Calculated properties

compound, space group, functional, result
AgAsS3, No. 62, r2SCAN+rVV10, electron band mass 1.30 mₑ
CaLa2Te4, No. 10, HSE06, calculated lowest direct bandgap 1.34 eV; calculated band gap including spin-orbit coupling 1.09 eV; calculated direct band gap with SOC 1.09 eV
(ClO2)NbF6, No. 59, r2SCAN+rVV10 shifted to the HSE06 gap, static refractive index n(0) 1.67; electronic dielectric constant 2.80; refractive index at 589 nm 1.71; Δn (long-wavelength limit) 0.158; Δn(589 nm) 0.169; reciprocal dispersive power 27
CrNi2Zn, P4/mmm, r2SCAN, imaginary part of the interband dielectric function at 3 eV 13; imaginary part of the interband dielectric function at 5 eV 8.1
Li2BiIrO6, No. 146, HSE06, calculated bandgap energy 0.28 eV
Mn8O13F3, No. 1, r2SCAN+U, net magnetization 1.12 μB per atom
Ca3Mn2N4, No. 52, HSE06, calculated lowest direct bandgap 1.36 eV
TeSe2, No. 5, HSE06, calculated bandgap energy 1.17 eV